DFT results

Within r2SCAN, CsZr4N5 [R-3m] is found to have a magnetic moment of 0.00 μB per atom.

Within r2SCAN, TiGeSb [P4/nmm, No. 129] is found to have a shear modulus of 86 GPa and a Young's modulus of 203 GPa.

Within HSE06, Ba8Zr3Ta4O24 [I4/mmm, No. 139] is found to have a calculated band gap of 3.72 eV.

Within the RPA on parting layers (on PBEsol's orbitals, with r2SCAN+rVV10's spacing and relaxation), VO2F·H2O [Pc, No. 7] is found to have an exfoliation energy by the RPA of 33.3 meV/Å².